Calculated properties

- La0.5Y0.5Ga0.5Lu0.5O3/LaAl0.5Sc0.5O3 on Ca0.5Pb0.5Sn0.5Ti0.5O3(001): a dielectric-dependent hybrid + SOC (remark: this method failed a lab check: barrier for electrons) electron barrier from the first layer into the second layer -0.515 eV
- SiGe (Ge content 15.625%)/Ge interface, pseudomorphic on Ge(110): HSE06 + SOC electron barrier from the first layer into the second layer 0.363 eV, hole barrier from the first layer into the second layer -0.476 eV, calculated bandgap of the first layer 0.830 eV, calculated bandgap of the second layer 0.716 eV